* hexagonal plutonium(III) hydride in #194: DFT-r2SCAN magnetic moment 0.00 μB per atom
* Bi₂Se₂Te in #160: r2SCAN+rVV10 shifted to the HSE06 gap refractive index at long wavelengths 4.34, electronic permittivity 18.8, refractive index at 589 nm 5.92, birefringence at long wavelengths 0.258, birefringence at 589 nm 0.983, onset of direct absorption at 1 per μm 1.11 eV
* S₆SiSn₄ in #9: r2SCAN+rVV10 volume 27.4 Å³ per atom
* MnGa2PoO8 in Cmmm: DFT-r2SCAN volume 10.7 Å³ per atom
* Mg3Al in P63/mmc: DFT-r2SCAN mean Bader basin volume (Mg) 9.4 Å³, mean Bader basin volume (Al) 54.2 Å³
* lanthanum cobalt manganese oxide (La₂CoMnO₆) in #148: r2SCAN+U other spins edge below the valence band top 0.19 eV, other spins edge above the conduction band bottom 0.67 eV
* AuCaInMg in #12: DFT-r2SCAN volume 23.8 Å³ per atom
* RuBr3F in P2/c: r2SCAN+rVV10 nearest neighbours (Ru–F) 2.06 Å, nearest neighbours (Ru–Br) 2.35 Å